DFT results

1. Li2AgAsSe2S2 (space group Fmm2): DFT (PBEsol) longitudinal sound velocity v_l (polycrystalline) 3.654 km/s, isotropic aggregate V_S 1.696 km/s, elastic Debye temperature θ_D 203.6 K
2. BaCuMnSe3 (space group Cmcm): DFT (PBEsol) longitudinal sound velocity v_l (polycrystalline) 3.675 km/s, isotropic aggregate V_S 1.839 km/s, elastic Debye temperature θ_D 219.3 K